Simulation summary

RbVI3 (P6_3cm) by HSE06 => calculated electronic band gap 3.73 eV
NiCl6F2 (C2/m) by HSE06 => calculated electronic band gap 0.00 eV